- Mg2Ga (space group P-62c): r2SCAN meta-GGA K0 52 GPa
- In8MgNi4 (space group I4/mmm): r2SCAN meta-GGA K0 90 GPa
- AgO6WZn2 (space group P1): r2SCAN meta-GGA K0 96 GPa
- IrSn8Sr2 (space group P4/mmm): r2SCAN meta-GGA K0 58 GPa
- As4Eu3Ga2 (space group C2/c): r²SCAN+rVV10 K0 53 GPa
- B2CeFO4 (space group Pbca): r²SCAN+U K0 88 GPa
- Hf4Fe2Sn5 (space group P2/m): r2SCAN meta-GGA K0 100 GPa
- Ag5CuY6 (space group Immm): r2SCAN meta-GGA K0 72 GPa
- As4BaPd8 (space group I4/m): r2SCAN meta-GGA K0 113 GPa
- CoGa6La (space group P4/mmm): r2SCAN meta-GGA K0 92 GPa
- Mo4Nb3Ta (space group Pmmm): r2SCAN meta-GGA K0 231 GPa
- GeMg23Y6 (space group Fm-3m): r2SCAN meta-GGA K0 44 GPa
- AlCs2NaSb2 (space group Ibam): r²SCAN+rVV10 K0 19 GPa
- Ag3Ca4Cu (space group Pmm2): r2SCAN meta-GGA K0 39 GPa
- VCrMn (space group P4mm): r2SCAN meta-GGA K0 99 GPa
- SmPtSn (space group P-62m): r2SCAN meta-GGA K0 115 GPa